- CaLaAuSn (F-43m), neutral antisite Ca on the Sn sublattice (CaSn), 32-atom cell, chemical potentials of the pure elements: HSE06 hybrid DFT (remark: doubtful: it includes the strain energy of another functional's geometry) E_f 2.00 eV